With PBE0-D3(BJ)//ωB97X-D3(BJ), we obtain for the gas-phase ion-pair formation e⁻ + Zr(NH2)(NMe2) → Zr(NH2)⁺ + NMe2⁻ + e⁻ (remark: not checked against measurements; a ground state's spin is unsure) a thermochemical threshold at 0 K of 9.32 eV.
With PBE0-D3(BJ)//ωB97X-D3(BJ), we obtain for gas-phase SH⁺ formation via e⁻ + Mg(SH)$_{2}$ → Mg(SH) + SH⁺ + 2e⁻ (remark: not checked against measurements) a thermochemical threshold at 0 K of 13.79 eV.
Calculations on the gas-phase dissociative electron attachment e⁻ + AlMe2(NEtMe) → AlMe2 + NEtMe⁻ with CCSD(T)//ωB97X-D3(BJ) (remark: not checked against measurements) yield a thermochemical threshold at 0 K of 3.50 eV.
Calculations on the gas-phase DEA reaction AsO$_{2}$H + e⁻ → AsO$_{2}$ + H⁻ with CCSD(T)//ωB97X-D3(BJ) (remark: not checked against measurements) yield a thermochemical threshold at 0 K of 1.82 eV.
Calculations on the gas-phase dissociative ionization e⁻ + SiBr(OMe)3 → Si(OMe)3⁺ + Br + 2 e⁻ with r2SCAN-D4//ωB97X-D3(BJ) (remark: not checked against measurements) yield a thermochemical threshold at 0 K of 10.54 eV.
Calculations on the gas-phase ion-pair formation e⁻ + tBuNH2 → NHtBu⁺ (rearranged) + H⁻ + e⁻ (parent molecule: tert-butylamine) with PBE0-D3(BJ)//ωB97X-D3(BJ) (remark: not checked against measurements) yield a thermochemical threshold at 0 K of 8.47 eV.
With ωB97M-V//ωB97X-D3(BJ), we obtain for the gas-phase dissociative ionization e⁻ + Mo(CO)5(PMe3) → Mo(CO)4(PMe3) + CO⁺ + 2 e⁻ (remark: not checked against measurements) a thermochemical threshold at 0 K of 15.84 eV.
Calculations on the gas-phase dissociative ionization e⁻ + CuCp(thf) → CuCp + THF⁺ + 2 e⁻ (thf: tetrahydrofuran) with r2SCAN-D4//ωB97X-D3(BJ) (remark: not checked against measurements) yield a thermochemical threshold at 0 K of 10.23 eV.
Calculations on the gas-phase dissociative electron attachment e⁻ + MoO2(OMe)2 → MoO(OMe)2⁻ + O with B2GP-PLYP-D3(BJ)//ωB97X-D3(BJ) (remark: not checked against measurements) yield a thermochemical threshold at 0 K of 5.89 eV.
Calculations on the gas-phase EI fragmentation pathway TeO(OH) + e⁻ → [TeO]⁺ + OH + 2e⁻ with B2GP-PLYP-D3(BJ)//ωB97X-D3(BJ) (remark: not checked against measurements) yield a thermochemical threshold at 0 K of 11.80 eV.
Calculations on the gas-phase dissociative electron attachment e⁻ + Al(C5Me5)Me2 → AlMe2 + C5Me5⁻ with r2SCAN-D4//ωB97X-D3(BJ) (remark: not checked against measurements) yield a thermochemical threshold at 0 K of 1.87 eV.
Calculations on the gas-phase dissociative electron attachment e⁻ + In(NMe2)2 → In(NMe2) + NMe2⁻ with ωB97M-V//ωB97X-D3(BJ) (remark: not checked against measurements) yield a thermochemical threshold at 0 K of 0.12 eV.
Calculations on the gas-phase dissociative ionization e⁻ + ZrCpCl2 → ZrCpCl + Cl⁺ + 2 e⁻ with r2SCAN-D4//ωB97X-D3(BJ) (remark: not checked against measurements) yield a thermochemical threshold at 0 K of 18.14 eV.
Calculations on the H⁻ + GeFCl$_{2}$⁺ ion-pair channel of gas-phase GeHFCl$_{2}$ under electron impact with PBE0-D3(BJ)//ωB97X-D3(BJ) (remark: not checked against measurements) yield a thermochemical threshold at 0 K of 11.60 eV.
With r2SCAN-D4//ωB97X-D3(BJ), we obtain for the gas-phase DEA reaction Si(SiH$_{3}$)Cl$_{3}$ + e⁻ → Si(SiH$_{3}$)Cl$_{2}$ + Cl⁻ (remark: not checked against measurements) a thermochemical threshold at 0 K of 0.92 eV.
Calculations on the dissociative (e,2e) reaction of gas-phase CH$_{2}$FO leading to neutral HCHO and the F⁺ ion (parent molecule: fluoromethoxy radical) with ωB97M-V//ωB97X-D3(BJ) (remark: not checked against measurements) yield a thermochemical threshold at 0 K of 19.33 eV.
With r2SCAN-D4//ωB97X-D3(BJ), we obtain for the F⁻ + AsBr⁺ ion-pair channel of gas-phase AsFBr under electron impact (remark: not checked against measurements) a thermochemical threshold at 0 K of 9.89 eV.
Calculations on the gas-phase dissociative ionization e⁻ + POI2 → POI + I⁺ + 2 e⁻ with r2SCAN-D4//ωB97X-D3(BJ) (remark: not checked against measurements) yield a thermochemical threshold at 0 K of 11.28 eV.
With ωB97M-V//ωB97X-D3(BJ), we obtain for the gas-phase dissociative electron attachment e⁻ + guan → CH3CHNC(N(CH3)2)NCH(CH3)2 + CH3⁻ (parent molecule: the neutral radical of the N,N'-diisopropyl-2-dimethylamidoguanidinato ligand) (remark: not checked against measurements) a thermochemical threshold at 0 K of 0.85 eV.
Calculations on the gas-phase dissociative electron attachment e⁻ + c-C4H8 → C4H7⁻ (SMILES [CH]1CCC1) + H (parent molecule: cyclobutane) with ωB97M-V//ωB97X-D3(BJ) (remark: not checked against measurements) yield a thermochemical threshold at 0 K of 4.31 eV.
Calculations on the H⁻ + GaBr⁺ ion-pair channel of gas-phase GaHBr under electron impact with r2SCAN-D4//ωB97X-D3(BJ) (remark: not checked against measurements) yield a thermochemical threshold at 0 K of 10.01 eV.
Calculations on the gas-phase dissociative ionization e⁻ + TiCl(NMe2) → TiCl⁺ + NMe2 + 2 e⁻ with PBE0-D3(BJ)//ωB97X-D3(BJ) (remark: not checked against measurements) yield a thermochemical threshold at 0 K of 10.53 eV.
With B2GP-PLYP-D3(BJ)//ωB97X-D3(BJ), we obtain for the gas-phase dissociative ionization e⁻ + IrCp(CO)(NCMe) → Ir(CO)(NCMe) + Cp⁺ + 2 e⁻ (NCMe: acetonitrile) (remark: not checked against measurements) a thermochemical threshold at 0 K of 11.52 eV.
With PBE0-D3(BJ)//ωB97X-D3(BJ), we obtain for the gas-phase dissociative ionization e⁻ + Sn(vinyl)2 → Sn(vinyl) + C2H3⁺ + 2 e⁻ (remark: not checked against measurements) a thermochemical threshold at 0 K of 11.42 eV.
Calculations on the gas-phase dissociative electron attachment e⁻ + GaMe2F → GaMe2⁻ + F with r2SCAN-D4//ωB97X-D3(BJ) (remark: not checked against measurements) yield a thermochemical threshold at 0 K of 4.89 eV.
With ωB97M-V//ωB97X-D3(BJ), we obtain for the gas-phase dissociative electron attachment e⁻ + SiH3CH2SiH2Me → SiH3CH2SiHCH3 + H⁻ (parent molecule: 1,3-disilabutane) (remark: not checked against measurements) a thermochemical threshold at 0 K of 3.21 eV.
Calculations on the gas-phase dissociative ionization e⁻ + NiCl2(thf) → NiCl(thf)⁺ + Cl + 2 e⁻ (thf: tetrahydrofuran) with B2GP-PLYP-D3(BJ)//ωB97X-D3(BJ) (remark: not checked against measurements) yield a thermochemical threshold at 0 K of 10.73 eV.
Calculations on dissociative ionization of gas-phase NbOCl by electron impact to give NbCl⁺ + O + 2e⁻ with B2GP-PLYP-D3(BJ)//ωB97X-D3(BJ) (remark: not checked against measurements) yield a thermochemical threshold at 0 K of 14.83 eV.
With B2GP-PLYP-D3(BJ)//ωB97X-D3(BJ), we obtain for the gas-phase dissociative ionization e⁻ + GeCl2(NMe2)2 → GeCl2(NMe2) + NMe2⁺ + 2 e⁻ (remark: not checked against measurements; a ground state's spin is unsure; the ion is taken intact, though it has a lower isomer) a thermochemical threshold at 0 K of 11.87 eV.
Calculations on SiH$_{3}$⁻ formation through loss of neutral CH$_{2}$ in DEA to gaseous CH$_{2}$SiH$_{3}$ (parent molecule: silylmethyl radical) with PBE0-D3(BJ)//ωB97X-D3(BJ) (remark: not checked against measurements) yield a thermochemical threshold at 0 K of 2.76 eV.
Calculations on the gas-phase dissociative ionization e⁻ + AlH2(NH3) → AlH(NH3) + H⁺ + 2 e⁻ with ωB97M-V//ωB97X-D3(BJ) (remark: not checked against measurements) yield a thermochemical threshold at 0 K of 15.81 eV.
Calculations on dissociative ionization of gas-phase CoI$_{3}$ by electron impact to give CoI$_{2}$⁺ + I + 2e⁻ with CCSD(T)//ωB97X-D3(BJ) (remark: not checked against measurements; some of this molecule's thresholds have a large triples correction; includes a large, rough spin-orbit shift; a ground state's spin is unsure) yield a thermochemical threshold at 0 K of 10.36 eV.